DFT results

| compound | space group | system | functional | density of states within about 0.2 eV of the Fermi level [states/eV per atom] |
|---|---|---|---|---|
| WB4 | P63/mmc | (10-10) surface, 10.2 Å film | DFT (r2SCAN) | 0.223 |